Calculated properties

orthorhombic Cd₃HgS₄ (space group Amm2, orthorhombic) | r2SCANh | calculated smallest direct gap: 1.560 eV
Ca2YO3 (space group P-3m1) | HSE06 hybrid DFT | volume: 13.7 Å³/atom
orthorhombic PSeF₃ (space group Pmn2₁, orthorhombic), external pressure of 8 GPa | AK13 | hole mass (harmonic mean over directions): 1.461 m_e
rhombohedral SnNS₃ (space group R3̄, rhombohedral) | HSE06 hybrid DFT | calculated band gap: 0.00 eV